First-principles data

We ran HSE06 ΔSCF on r2SCAN geometries on Li on Zn's site next to a vacancy of Zn in zinc-blende ZnSe [F-43m] (charge -1, atom: Se with 1 Se at 2.43 Å and 2 Zn at 2.49 Å, 1.9 Å from the defect) (remark: such values missed their lab check, which had only other elements) and found that its Se 3d core-electron binding energy shift (ΔCEBE) relative to the pristine lattice is 0.31 eV.